{"compound": "vanadium(IV) oxide", "space_group": "#186", "method": "BEEF-vdW", "density of states within about 0.2 eV of the Fermi energy [states/eV per atom]": 0.703, "spin polarisation near the Fermi level [%]": 99.99, "largest local magnetic moment (spin contribution) [μ_B]": 1.008}
{"compound": "MnFe₂Sn", "space_group": "#225", "method": "PBEsol+SOC", "remark": "not the ground state", "density of states within about 0.2 eV of the Fermi energy [states/eV per atom]": 1.159, "largest local magnetic moment (spin contribution) [μ_B]": 2.747, "magnitude of the largest atomic orbital magnetic moment [μ_B]": 0.027}
{"compound": "Cr₂MoVN₄", "space_group": "#156", "method": "DFT (PBEsol)", "density of states within about 0.2 eV of the Fermi energy [states/eV per atom]": 0.542}
{"compound": "YZrCu₂Al₂", "space_group": "#187", "system": "lattice parameters set to YZrCu₂Ga₂ values", "method": "DFT-LDA", "density of states within about 0.2 eV of the Fermi energy [states/eV per atom]": 0.848}
{"compound": "LaYSiSe", "space_group": "#160", "system": "lattice parameters set to LaYGeSe values", "method": "DFT (PBEsol)", "density of states within about 0.2 eV of the Fermi energy [states/eV per atom]": 0.317, "mean Fermi speed [10⁵ m/s]": 3.600, "direction-averaged Drude plasma frequency [eV]": 1.950, "ω_p (basal plane) [eV]": 2.117, "Drude plasma energy ħω_p along the c axis [eV]": 1.563, "directionally averaged resistivity–mean free path product [10⁻¹⁶ Ω m²]": 52.60}
{"compound": "ZrTaC", "space_group": "P21/m", "method": "hybrid DFT (HSE06)", "density of states within about 0.2 eV of the Fermi energy [states/eV per atom]": 0.495}
{"compound": "Mo₂RhCo", "space_group": "#47", "system": "under uniaxial strain of +3.6% in the [001] direction", "method": "hybrid DFT (HSE06)", "density of states within about 0.2 eV of the Fermi energy [states/eV per atom]": 0.398, "mean Fermi speed [10⁵ m/s]": 6.646, "E_strain [meV per atom]": 24.01, "σ_uniaxial (tensile > 0) [GPa]": 15.39}
{"compound": "CoNiCuAl2", "space_group": "P3m1", "method": "rSCAN", "density of states within about 0.2 eV of the Fermi energy [states/eV per atom]": 0.543}